Simulation summary

When Ti2Si3C5 [#160] (-2.4% biaxial strain in the (0001) plane) is calculated with DFT-r2SCAN, the hole mass (harmonic mean over directions) is 0.733 m_e, the energy relative to the unstrained cell is 19.59 meV/atom and the mean in-plane stress, positive in tension is -11.81 GPa. We ran DFT (LDA) on Bi3SbS3Te3 [#160] (+1% uniaxial strain along [1-100]) (remark: doubtful) and found that its hole mass (harmonic mean over directions) is 0.197 m_e. When ScYO3 [R3c] is calculated with mBJ (remark: doubtful), the hole mass (harmonic mean over directions) is 4.308 m_e. We ran DFT (LDA) on Cd4SbB3O10 [#8] (-2% biaxial strain in the (010) plane) and found that its hole mass (harmonic mean over directions) is 2.666 m_e. We ran PBE+D3(BJ) on B3 BeS (-2% uniaxial strain along [001]) and found that its hole mass (harmonic mean over directions) is 0.451 m_e. When In3GaAl2P6 [P3m1] is calculated with PBEsol+D3(BJ), the hole mass (harmonic mean over directions) is 0.247 m_e. We ran DFT (LDA) on Hf2S3Se [P3m1] (+3.38% shear strain between [0001] and [11-20]) and found that its hole mass (harmonic mean over directions) is 0.285 m_e. When SrPbO2 [Pma2] is calculated with DFT-r2SCAN, the hole mass (harmonic mean over directions) is 0.327 m_e.